Simulation summary

crystal	space group	theory	result	experiment
ZrCoPd2	Pbcm	r²SCAN	density 9.91 g cm⁻³; energy above the lowest-energy combination of other phases 88 meV atom⁻¹; E_coh per atom 5.20 eV atom⁻¹; DOS at the Fermi level 0.50 per eV per atom	-
tetragonal chromium(II) selenide	I4/mmm	HSE06	calculated VBM–CBM gap 1.06 eV	-
orthorhombic Mn₂Ir (010)	Cmcm	r²SCAN	work function 4.42 eV	-
CaMnAl2O6	C2/c	r²SCAN+U	ΔEf -2.93 eV atom⁻¹	-
cubic V₃Mn₃Ga₂	Pn-3m	r²SCAN	incompressibility 111 GPa	-
YSc3Te6	Pm	r²SCAN+rVV10	density 5.25 g cm⁻³; E_coh per atom 4.66 eV atom⁻¹	-
trigonal La₅Th₈PuAm	P3m1	r²SCAN+rVV10	ΔEf 0.02 eV atom⁻¹	-
tetragonal triuranium silicide	I4/mmm	r²SCAN	density 16.19 g cm⁻³; energy above the lowest-energy combination of other phases 3 meV atom⁻¹; E_coh per atom 5.52 eV atom⁻¹; DOS at the Fermi level 1.52 per eV per atom	U3Si (ε, tetragonal, I4/mcm): density = 15.57 g/cm³ (298 K)
BaCuFeO3	Ima2	r²SCAN+U	ΔEf -1.86 eV atom⁻¹	-
rhombohedral Cu₅Si₂S	R-3m	r²SCAN	magnetization M 0.00 μB/atom	-
hexagonal TiWC₂	P6₃/mmc	HSE06	bulk modulus calculated with the HSE06 hybrid functional 350 GPa; G_HSE06 264 GPa; HSE06 Young's modulus 632 GPa	-
BaSrTiF6	Pbcn	r²SCAN+U	average volume per atom 16.6 Å3/atom	-